Calculated properties

the AlInPSb (11-20) surface (R3m, No. 160) (10.5 Å film) was studied in PBEsol, where its average nearest-neighbor distance equals 2.505 Å, its slab thickness between the outermost nuclei equals 9.620 Å and its shortest nearest-neighbor distance equals 2.364 Å.
Within PBE, a sheet of HfZr3Sn4S8Se8 is found to have an average nearest-neighbor distance of 2.589 Å, a thickness t measured between outermost atomic centres of 3.290 Å, an a-axis lattice constant of 13.24 Å, a unit-cell parameter b of 14.92 Å, a mean nearest-neighbour (NN) distance of hafnium for a coordination number of 6 of 2.640 Å and a mean nearest-neighbour (NN) distance of zirconium for a coordination number of 6 of 2.656 Å.